- Mo$_3$Cr$_2$C$_2$N$_3$ [I4mm, no. 107]: r²SCAN (remark: doubtful) density of states within about 0.2 eV of the Fermi level 0.410 states/eV per atom, spin polarisation near the Fermi level -0.51 %, largest spin moment on one atom 2.763 μB
- Pd2CuSn [P4/mmm]: HSE06 formation energy -0.52 eV/atom